Within rSCAN, MgSe2Sn [P6_3mc] (+1.6% strain along the [1-100] axis, no transverse cell relaxation) is found to have a calculated band gap of 1.19 eV. B2O6SiSr [R-3] (lattice parameters set to CaB2SiO6 values) was studied in DFT-r2SCAN, where its calculated band gap equals 6.46 eV. Al2BGaN4 [I-42m] (external pressure of 9 GPa) was studied in DFT-HSE06, where its calculated band gap equals 4.39 eV. CSbZr2 [P6_3/mmc] was studied in SCAN, where its calculated band gap equals 0.00 eV.